{"compound": "elementary step B2_ads → 2 B_ads at the Si-terminated NbSi2(10-12) surface", "method": "RPBE//rev-vdW-DF2", "remark": "the surface itself rearranges; a lower path, on which other bonds change too, may exist", "E_TS − E_IS, with the adsorbed reactant as initial state [eV]": 0.91}
{"compound": "the gas-phase abstraction SiH2Cl2 + H → SiH2Cl + HCl", "method": "ωB97X-D3(BJ)", "molar activation entropy from infinitely separated reactants along the doublet reaction path at 1 bar and 298 K [J/(mol K)]": -86.6, "ΔE_ZPE (doublet TS minus separated reactants) [kJ/mol]": 8.7}
{"compound": "wurtzite-type AlN with zinc substituted on 8.33% and zirconium on 8.33% of the cation sites", "system": "(0001) thin film under +2% biaxial strain, one quasirandom Al40Zn4Zr4N48 supercell", "method": "r²SCAN+rVV10", "remark": "not checked against measurements", "open-circuit longitudinal sound velocity along the c axis [km/s]": 9.23}
{"compound": "bare Rh(111) surface", "system": "C atom (bonded to H, 2 C and Mg; one of 5 alike) of intact adsorbed MgCp2, areal coverage of 1.01 per square nanometer", "method": "PBEsol ΔSCF on r²SCAN+rVV10 geometries", "remark": "not checked against measurements; partly dissociated, with a bond stretched by over 18%; at best metastable, as a reacted form is lower; a charge-transfer final state, so the main line may lie higher", "core-level C 1s binding-energy shift (relative to C bonded to H, 2 C and Mg in gaseous MgCp2, after adding the adsorbate-free surface's work function) [eV]": -0.42}
{"compound": "bimolecular gas-phase addition step SiH4 + MoO2Cl2 → MoH(O)(SiH3O)Cl2", "method": "transition-state theory with Eckart tunneling on PBE0-D3(BJ)//ωB97X-D3(BJ)", "remark": "not checked against measurements; may be far slower at low pressure", "log10 of the high-pressure-limit rate constant (cm³ molecule⁻¹ s⁻¹) at 100 °C": -24.4, "log10 of the high-pressure-limit rate constant (cm³ molecule⁻¹ s⁻¹) at 200 °C": -22.1, "log10 of the high-pressure-limit rate constant (cm³ molecule⁻¹ s⁻¹) at 300 °C": -20.5, "log10 of the high-pressure-limit rate constant (cm³ molecule⁻¹ s⁻¹) at 400 °C": -19.4}
{"compound": "hydroxylated monoclinic ZrO2 (-111) surface with a bridging OH density of 4.5 nm⁻²", "system": "reaction O-H* + MoO2Cl2 → O-MoO2Cl* + HCl, 1.33 nm² periodic slab model", "method": "HSE06-D3(BJ)//r²SCAN+rVV10", "remark": "r2SCAN+rVV10 missed its lab check on barriers; a higher saddle may lie on the way; the saddle covers only part of the step", "E_TS relative to the separated reactants [eV]": -2.33}
{"compound": "the aqueous reaction H3PO4 + H9N3O2Si3 (SMILES O[Si]1(O)N[SiH2]N[SiH2]N1) → Si(OH)2(OP(O)(OH)2)(NHSiH2NHSiH2NH2)", "system": "undissociated molecules at 1 mol/L in pure water, no explicit solvent", "method": "LC-ωPBE-D3(BJ)/SMD//B3LYP-D4", "remark": "checked against only a few measurements", "free energy of reaction ΔG_r (T = 25 °C) [kJ/mol]": -63.8}
{"compound": "β-Si3N4(0001) with NH2 and NH coverages of 6.0 and 6.0 nm⁻²", "system": "etch step (*N)2(*NH)GeF + HF(g) + H2O(g) → (*N)2GeF2···*NH2 + H2O(g) (HF adding across the Ge-N back bond (to *NH), with H2O as the proton's relay; Ge in place of the reacting Si atom), lateral cell size: 1.50 nm²", "method": "HSE06-D3(BJ)//r²SCAN+rVV10 with a CCSD(T) cluster correction", "remark": "not checked against measurements", "simultaneous adsorption energy of both reactant molecules (below zero when bound) [eV]": -1.09, "reaction energy ΔE_r (free reactants → free products) [eV]": 0.14, "reaction energy before product desorption (relative to isolated reactants) [eV]": -0.45, "desorption energy E_des of the volatile product [eV]": 0.59}
{"compound": "gas-phase dissociation MoCl3(NEt2)⁻ → MoCl3 + NEt2⁻", "method": "ωB97M-V//ωB97X-D3(BJ)", "remark": "not checked against measurements", "E_diss at 0 K [eV]": 4.40}
{"compound": "the gas-phase reaction PH2(NEt2) → PH2(NHEt) + C2H4", "method": "transition-state theory on CCSD(T)//PBE0-D3(BJ)", "remark": "not checked against measurements", "log10 of the high-pressure-limit rate constant in s⁻¹ at 200 °C": -18.3, "log10 of the high-pressure-limit rate constant in s⁻¹ at 300 °C": -12.8, "log10 of the high-pressure-limit rate constant in s⁻¹ at 400 °C": -8.8}
{"compound": "gaseous TaCp(CO)4", "system": "10 Pa diluted in 100 Pa N2", "method": "unimolecular rate theory on r²SCAN-D4//PBE0-D3(BJ)", "remark": "the same calculation in ωB97M-V missed its lab check on main-group rates; the fastest channel needs a change of spin, so may be far slower; a ground state's spin is unsure", "upper bound on the total one-step unimolecular decomposition rate constant, as log10(k/s⁻¹), at 100 °C": -13.4, "upper bound on the total one-step unimolecular decomposition rate constant, as log10(k/s⁻¹), at 200 °C": -6.6, "upper bound on the total one-step unimolecular decomposition rate constant, as log10(k/s⁻¹), at 300 °C": -2.2, "upper bound on the total one-step unimolecular decomposition rate constant, as log10(k/s⁻¹), at 400 °C": 0.9, "minimum possible temperature for the overall single-step unimolecular decomposition rate to reach 0.01 s⁻¹ [°C]": 305}
{"compound": "Zr2Si", "space_group": "I4/mcm", "method": "RPBE", "length of lattice vector a [Å]": 6.6689, "c [Å]": 5.3421, "experimental value": "a = 6.57 Å"}
{"compound": "pre-reaction complex of the gas-phase ligand exchange Rh(CH2CHCH2)(CO)2 + AlCl3 → RhCl(CO)2 + Al(CH2CHCH2)Cl2", "system": "calculated as a singlet", "method": "PBE0-D3(BJ)//ωB97X-D3(BJ)", "remark": "not checked against measurements", "enthalpy at 298 K with respect to the infinitely separated reactants [kJ/mol]": -103.6}
{"compound": "a free-standing (-111) film of 5 cation layers cut from monoclinic (P21/c) Hf0.5Zr0.5O2", "system": "Hf and Zr in alternate planes, with 1 NH3 taken up on each face per 44 Å² cell", "method": "r²SCAN+rVV10", "remark": "not checked against measurements", "interlayer spacing between cation layers 1 and 2 (numbered from the surface, averaged over both faces) [Å]": 3.155, "interlayer spacing between cation layers 2 and 3 (numbered from the surface, averaged over both faces) [Å]": 3.145}
{"compound": "gaseous HNEt2", "system": "name: diethylamine", "method": "binary-encounter-Bethe (BEB) theory on Hartree-Fock orbitals with an ωB97M-V threshold", "remark": "not checked against measurements", "k_iz (Maxwellian, T_e = 2 eV) [m³/s]": 3.1e-16, "k_iz (Maxwellian, T_e = 3 eV) [m³/s]": 2.3e-15, "k_iz (Maxwellian, T_e = 5 eV) [m³/s]": 1.6e-14, "k_iz (Maxwellian, T_e = 10 eV) [m³/s]": 8.6e-14}
{"compound": "amorphous HfO2 with 6.7 OH per nm²", "system": "reaction O-H* + SiMe3(OMe) → O-SiMe3* + MeOH (SiMe3(OMe) = methoxytrimethylsilane), 1.19 nm² cell", "method": "optB88-vdW//r²SCAN+rVV10", "remark": "not checked against measurements; one patch of a glass that a learned potential made", "reaction energy with the products still adsorbed, referenced to the separated reactants [eV]": -1.13, "net reaction energy with reactants and products at infinite separation [eV]": -0.37, "E_des of the gaseous product [eV]": 0.76}
{"compound": "bare Ru(0001)", "system": "Si atom (in Cl2Si; bonded to 2 Cl, and to 3 Ru of the surface) of reacted SiHCl3 (split into Cl2Si (on Ru), H (on Ru) and Cl (on Ru)), coverage 0.99 per nm²", "method": "r²SCAN on r²SCAN+rVV10 geometries", "remark": "other products may be lower", "ground-state partial charge on Si from Bader analysis [e]": 1.62, "final-state Bader charge of Si, including the core-hole charge [e]": 0.74, "adsorbate's uptake of Bader electrons in response to core ionisation (overstates the charge transfer)": 1.47}
{"compound": "the gas-phase reaction SnCl2(NMe3) → SnCl2 + NMe3", "method": "PBE0-D3(BJ)", "Sn-N bond distance to the departing ligand in the reactant complex [Å]": 2.400, "overall Wiberg-Mayer bond order between the leaving ligand and the rest of the complex": 0.41, "reciprocal of the compliance constant of the bond that breaks [N/m]": 75, "Bader charge of the leaving ligand in the reactant [e]": 0.12, "electronic bond dissociation energy without fragment relaxation [kJ/mol]": 125}
{"compound": "BuSH adsorbed on bare Cu2O(111)", "system": "intact molecule, surface coverage 0.81 nm^-2", "method": "r²SCAN+rVV10", "deformation energy of the substrate [eV]": 0.39, "distortion energy of the adsorbate, E_dist,ads [eV]": 0.10, "adsorbate-surface interaction energy E_int at the adsorbed geometry [eV]": -2.32, "nonlocal dispersion contribution to the adsorption energy [eV]": -0.47}
{"compound": "decomposition of surface-bound Mo(PF3)2 to surface-bound Mo(PF3) and PF3 on silicon-terminated Mo3Si(110)", "method": "RPBE//rev-vdW-DF2", "remark": "this method puts whole depositions too far uphill", "reaction energy at infinite separation of the adsorbed species [eV]": -0.04}
{"compound": "zinc-blende InSb", "space_group": "F-43m", "system": "Zr on In's site", "method": "DD-RSH-CAM", "remark": "this method missed its lab check", "most positive stable charge state [e]": 1, "lowest stable charge state [e]": 0.00}
{"compound": "gaseous SnF3(OH)", "method": "PBE0-D3(BJ)", "R(Sn-F), central atom-ligand [Å]": 1.885, "R(Sn-O), central atom-ligand [Å]": 1.922, "intrinsic atomic orbital (IAO) charge of the central Sn atom [e]": 2.15, "QTAIM charge on the central Sn [e]": 2.66}
{"compound": "amorphous form of InGaZnO4", "system": "In atom (bonded to 5 O; 3.42 Å from the defect) at an O vacancy holding two H (charge +2; as one H on metal and a hydroxyl; the missing O was bonded to 2 In and 1 Ga; nearest metals Ga at 1.8 Å, In at 2.1 Å, In at 3.0 Å, Ga at 3.7 Å and Ga at 3.7 Å)", "method": "LAK on r²SCAN geometries", "remark": "such values missed their lab check, which had only other elements; a learned potential made the glass", "quadrupole coupling constant C_Q of ¹¹⁵In [MHz]": 122}
{"compound": "reaction C2H4* → 2 CH2* on Si-terminated ZrSi2(021) (axes c < a < b)", "method": "RPBE//rev-vdW-DF2", "E_TS − E_IS, with the adsorbed reactant as initial state [eV]": 0.82, "transition-state energy referenced to the vapor-phase reactant [eV]": 0.29}